Computed values

Ba1 O6 Sr1 Zr2 in P4/mmm, No. 123, +1.6% uniaxial strain along [100] by LAK (remark: doubtful: the result may have an error that comes from the set-up or the analysis) → mean electron mass 0.52 m_e